DFT results

Within a learned potential (on structures that it relaxed and DFT didn't), KLaNb4O12 in Amm2, #38 (ion: Li, by: interstitial, directions: 1) is found to have a lowest barrier to long-range interstitial Li migration from a machine-learned interatomic potential of 0.40 eV.
Within a learned potential (on structures that it relaxed and DFT didn't), Ga3V5O12 in I212121 (ion: Li, by: interstitial, directions: 1) is found to have a lowest barrier to long-range interstitial Li migration from a machine-learned interatomic potential of 3.18 eV.